First-principles data

[LDA] RuLi2Sb2 (#63), (010)-oriented surface, 21.0 Å film: density of states within about 0.2 eV of the Fermi energy = 0.420 states/eV per atom
[optB86b-vdW] ordered Ge0.7Si0.3 (#44), neutral germanium monovacancy (site 4 of 4), 30-atom cell: calculated HOMO-LUMO gap = 0.000 eV
[revPBE] NiCo3MoV (#5) (remark: doubtful): volume per atom = 12.1 Å3/atom
[PBEsol] TiSe (#62): density of states within about 0.4 eV of the Fermi energy = 0.616 states/eV per atom
[PBE+D3] BaSeS3 (#11), (100)-oriented surface, 16.3 Å film: electron affinity (EA) = 3.69 eV
[MACE-MPA-0 (machine-learned potential)] BaPbTi2O6 (Pmm2): volume per atom = 14.1 Å3/atom
[PBEsol] Sn2Ni3Ag2 (#12), (001)-oriented surface, 10.0 Å film: density of states within about 0.2 eV of the Fermi energy = 0.636 states/eV per atom
[LDA] GaAl (C2/m), (100) surface, 18.9 Å film (remark: doubtful: it includes the strain energy of another functional's geometry): surface energy σ = 0.78 J/m2
[PBEsol] NiPdCoFe3 (#38), (010)-oriented surface, 7.3 Å film: surface energy σ = 2.52 J/m2
[PBEsol] TiZrHfN3 (#44): volume per atom = 10.9 Å3/atom
[PET-OMAD-S (machine-learned potential)] ScGe2SbSe5 (#156) (remark: doubtful: it includes the strain energy of another functional's geometry): enthalpy of formation = -0.63 eV/atom
[rev-vdW-DF2] PdAs2 (#139), sheet, 5 layers (remark: doubtful): density of states within about 0.2 eV of the Fermi energy = 0.424 states/eV per atom